DFT results

Crystal, Case, Functional, Remark, "Si 2p3/2 BE (vs. E_vac of the adsorbate-free surface, one-point calibration to experiment) [eV]", XPS chemical shift of Si 2p3/2 from the substrate component [eV]
unpassivated silicon (100) in the p(2×2) tilted-dimer structure, "surface Si atom (bonded to 3 Si, and to Cl of the adsorbate; 0.4 Å below the adsorbate-free surface's top heavy atom; one of 3 alike) beside reacted GaCl3 (split into Ga (on Si) and 3 × Cl (on Si)), coverage 0.85 per nm²", PBEsol ΔSCF on r²SCAN+rVV10 geometries, "its lab check passed, but had no case like this; other products may be lower", 105.14, 0.80